crystal & space group & lab value & method & static permittivity \\
\hline
MgMnTe$_{2}$ & I$\bar{4}$2d, tetragonal & - & r²SCAN, with PBEsol+U's ε∞ & 8 \\
MgNiSiO4 & Pnma & static permittivity = 6.61 (olivine, ceramic, microwave frequency, 91.1% dense, Hakki-Coleman resonator) & r²SCAN+U, with HSE06's ε∞ & 7 \\
Al$_{4}$SnS$_{8}$ & R3m, rhombohedral & - & HSEsol & 11 \\
Zn$_{2}$GaO$_{2}$N & Cmc2$_{1}$, orthorhombic & - & r²SCANh & 9 \\
Mg$_{2}$Hg$_{2}$TeSe$_{3}$ & C2, monoclinic & - & HSEsol & 11 \\
Ca2GeO4 & Pnma & - & PBE0 & 8 \\
Ca$_{2}$SnO$_{4}$ & Pbam, orthorhombic & - & r2SCAN & 12 \\
Ca$_{4}$Ta$_{2}$O$_{9}$ & P$\bar{3}$c1, trigonal & Ca4Ta2O9 (phase not stated): static permittivity = 22 (ceramic, at microwave frequency) & r2SCAN & 12 \\
Cu3MgV4O14 & P1 & - & r²SCAN+U, with HSE06's ε∞ & 8 \\
Ag2BeSiS4 & Pc & - & r²SCAN+rVV10 & 8 \\
Sr$_{3}$Fe$_{2}$O$_{5}$ & Immm, orthorhombic & - & r²SCAN, with HSE06's ε∞ & 15 \\
chalcopyrite BeSiSb$_{2}$ & I$\bar{4}$2d, tetragonal & - & HSEsol & 12 \\
wolframite-type ScNbO4 & P2/c & - & r²SCANh & 24 \\
Zn$_{3}$TeS$_{2}$ & Cc, monoclinic & - & r²SCANh & 9 \\
Sr$_{2}$HfO$_{4}$ & P4$_{2}$/ncm, tetragonal & - & r²SCAN0 & 18 \\
scheelite-type SrMoO$_{4}$ & - & static permittivity = 9.49 (ceramic, microwave frequency) & r²SCANh & 9 \\